Compound & Space group & Case & Method & Remark & Surface energy [J/m2] \\
\hline
ZnMoN$_2$ & P6$_3$mc & (20-21)-oriented surface & r2SCAN & may be polar & 2.08 \\
Hf2PbN & P63/mmc & (0001) face & r2SCAN & - & 0.94 \\
TaWMoAl & Pmmm & (110) surface & r2SCAN & - & 2.83 \\
anti-Ruddlesden-Popper Sr$_4$P$_2$O & I4/mmm & (110)-oriented surface & r2SCAN & may be polar & 1.21 \\
RbAcS$_2$ & R-3m & (0001)-oriented surface & r2SCAN+rVV10 & - & 0.52 \\
NaGdPd$_{14}$S$_{16}$ & C2 & (110)-oriented surface & r2SCAN & - & 0.78 \\
Rb$_9$Sc$_8$O$_{16}$ & Pmm2 & (010)-oriented surface & r2SCAN+rVV10 & - & 0.07 \\
LiMoIn$_{26}$P$_{26}$ & F-43m & (110)-oriented surface & r2SCAN+rVV10 & - & 0.60 \\
Cu3Al & I4/mmm & (110) surface & r2SCAN & - & 1.74 \\
Li$_4$ZnTeO$_6$ & C2 & (001)-oriented surface & r2SCAN & - & 0.92 \\
CuBe$_2$GaTe$_4$ & I-4 & (103)-oriented surface & r2SCAN+rVV10 & - & 0.65 \\
KHf2Ti2N5 & C2/m & (001) surface & PBEsol & - & 0.26 \\
IrGe$_4$As$_3$ & P1 & (110)-oriented surface & r2SCAN+rVV10 & may be polar & 1.29 \\
Na$_2$S$_2$O$_7$ (disodium disulfate) & C2 & (110)-oriented surface & r2SCAN & - & 0.25 \\
PtRuP$_8$F$_{24}$ & C2 & (001)-oriented surface & r2SCAN+rVV10 & perhaps lowered by a distortion & 0.09 \\
CrSn$_6$Ge$_6$Te$_{13}$ & P1 & (101)-oriented surface & r2SCAN & - & 0.24 \\